Calculated properties

VCu₂TlS₄ (Ama2) by r2SCAN+rVV10 -> volume 21.3 Å³/atom
HfCr2B2 (I4/mmm) by r²SCAN -> volume 10.7 Å³/atom
Os₂Ru₂CaB₄ (P4̄m2) by PBE -> volume 11.8 Å³/atom
SrGa2N2 (R-3m) by r²SCAN -> volume 14.4 Å³/atom